Calculated properties

Compound  Symmetry  Case  Theory  Remark  Result
Rb2PdCr2Te4  Fmmm, No. 69  -  r2SCAN+rVV10  -  shear elastic modulus 10 GPa; elastic modulus 26 GPa
In2MoO5  I-4  -  r2SCAN+U  -  net magnetic moment μ 0.25 μB per atom
Mg3SnP2Se2  Pmn21  -  r2SCAN+rVV10  -  volume 25.7 A^3/atom
MgTiO2  R3m  -  HSE06  -  HSE06 Young's modulus 390 GPa; shear modulus (HSE06) 163 GPa; elastic bulk modulus 212 GPa
CrNb3Se8  P-3m1  -  r2SCAN+rVV10  the magnetic order is undecided  net magnetic moment μ 0.00 μB per atom
SnIrS4  C2/m  -  r2SCAN+rVV10  -  theoretical smallest valence-to-conduction band separation at the same k-point 1.24 eV
NiGa3O3  C2/m  -  r2SCAN  -  volume 11.2 A^3/atom
Fe5BeB2  I4/mcm  double counting: fixed, bands: r2scan, kelvin: 600  r2SCAN+DMFT at 600 K with a fixed double counting, paramagnetic  -  energy gap from paramagnetic DMFT 0.0 eV; maximum single-axis long-lived local moment of the paramagnetic phase from DMFT 0.97 μB; max. local √⟨m_z²⟩ (DMFT) 1.95 μB
Heusler Co2TiSn  Fm-3m, No. 225  (3 3 1) slab  r2SCAN  -  γ_surf 2.25 J/m2
GdMo5O8  P21/c  -  r2SCAN+U  -  theoretical electronic band gap 1.60 eV
Pt4Si  Cmmm, No. 65  -  r2SCAN  -  ρ 17.23 g/cm^3; energy above the lowest-energy combination of other phases 7 meV per atom; cohesive energy 5.95 eV per atom; density of states at the Fermi level 0.49 per eV per atom
GeMoO5  P21/c, No. 14  -  r2SCAN+rVV10  -  ΔEf -1.95 eV per atom
FeMoO4  I41md, No. 109  -  r2SCAN+U  -  largest atom-resolved magnetic moment 3.97 μB; saturation magnetisation μ_0M_s 0.00 T; FM stabilisation energy against the most favourable competing order -105 meV per magnetic atom
BaCr2RuO6  C2/m, No. 12  -  r2SCAN+U  -  ΔEf -2.21 eV per atom
Mo2TcNi3Si3  Pnma, No. 62  -  r2SCAN  -  volume 12.4 A^3/atom
MnCoAl  P42/mnm, No. 136  (3 1 0) slab  r2SCAN  -  γ_surf 2.16 J/m2
Y2PtSe5  P-1, No. 2  -  r2SCAN+rVV10  -  net magnetic moment μ 0.00 μB per atom
Zr2Mn3Fe  Ama2  double counting: fixed, bands: r2scan, kelvin: 600  r2SCAN+DMFT at 600 K with a fixed double counting  -  relative DMFT spectral weight of the magnetic ions at the poorer gap edge (taken as 0 for no gap or a gap set by a wide band) 0.00 %
NbV2In  Fm-3m, No. 225  -  r2SCAN  -  ΔEf -0.15 eV per atom
BaVC  P42/mmc, No. 131  -  r2SCAN  -  largest atom-resolved magnetic moment 1.87 μB; saturation magnetisation μ_0M_s 0.00 T; unsigned degree of spin polarisation at EF 0.00 %; FM stabilisation energy against the most favourable competing order -168 meV per magnetic atom
CoNi2Be3  P-3m1, No. 164  -  r2SCAN  -  net magnetic moment μ 0.00 μB per atom
KTlBiF6  Pmmm, No. 47  -  QSGW  -  minimum direct band gap (QSGW) 5.94 eV
RuIrSn6  Cmce, No. 64  no spin  r2SCAN  -  volume 22.4 A^3/atom
CrPoI  P-3m1, No. 164  -  r2SCAN+rVV10  -  shear elastic modulus 14 GPa; elastic modulus 37 GPa